Calculated properties

With DFT-r2SCAN, we obtain for a CoNi2Se4(001) slab (space group C2/m) (15.9 Å thick) a WF of 5.4 eV. Calculations on a Nb4V2Mo3(10-10) slab (space group P-3m1) (7.8 Å thick) with PET-OMAD-S (machine-learned potential) yield an E_surf of 2.8 J/m2. Calculations on Li3Hg2In3Se6S2 (space group P1) with DFT-HSE06 yield a calculated VBM–CBM gap of 1.9 eV. Calculations on a magnesium ditelluride(010) slab (space group Pnnm) (7.0 Å thick) with DFT-HSE06 yield a calculated VBM–CBM gap of 1.5 eV.